{"compound": "zinc indium gallium oxide (ZnInGaO4)", "space_group": "R3m, no. 160", "system": "Nb_In center, ordered model, charge +2", "method": "DFT (r2SCAN)", "Nb–O distance to the 3 nearest O neighbors [Å]": 1.96, "Nb–O stretching force constant for the 3 nearest O neighbors [eV/Å²]": 9.1, "niobium–oxygen separation for the 4th to 6th closest neighbouring oxygen atoms [Å]": 2.08, "bond-stretching force constant k between Nb and its 4th through 6th closest O atoms [eV/Å²]": 2.5}
{"compound": "monoclinic HfO2", "system": "Nb_Hf center, charge +1", "method": "DFT (PBEsol)", "separation between niobium and its 5th closest neighboring oxygen atom [Å]": 2.09, "spring constant along the line from niobium to the 5th closest oxygen atom [eV/Å²]": 3.7, "separation between niobium and its 6th closest neighboring oxygen atom [Å]": 2.17, "spring constant along the line from niobium to the 6th closest oxygen atom [eV/Å²]": 1.7, "separation between niobium and its 7th closest neighboring oxygen atom [Å]": 2.22, "spring constant along the line from niobium to the 7th closest oxygen atom [eV/Å²]": -1.3}
{"compound": "c-In2O3", "system": "Nb_In center, C2-symmetric In site, charge +2", "method": "DFT (PBEsol)", "Nb–O distance to the 2 nearest O neighbors [Å]": 1.95, "Nb–O stretching force constant for the 2 nearest O neighbors [eV/Å²]": 9.8, "niobium–oxygen separation for the 3rd to 4th closest neighbouring oxygen atoms [Å]": 1.96, "radial force constant per pair for the 3rd to 4th shortest Nb–O distances [eV/Å²]": 9.1, "niobium–oxygen separation for the 5th to 6th closest neighbouring oxygen atoms [Å]": 2.16, "bond-stretching force constant k between Nb and its 5th through 6th closest O atoms [eV/Å²]": 2.0}
{"compound": "β-Ga2O3", "space_group": "C2/m, no. 12", "system": "Nb_Ga center, octahedral Ga site, charge +2", "method": "DFT (r2SCAN)", "Nb–O distance to the 2 nearest O neighbors [Å]": 1.91, "Nb–O stretching force constant for the 2 nearest O neighbors [eV/Å²]": 15.5, "interatomic distance r(Nb–O) to the 3rd closest O atom [Å]": 1.96, "Nb–O bond-stretching force constant k (3rd closest O atom) [eV/Å²]": 10.1, "separation between niobium and its 4th closest neighboring oxygen atom [Å]": 2.02, "spring constant along the line from niobium to the 4th closest oxygen atom [eV/Å²]": 6.7}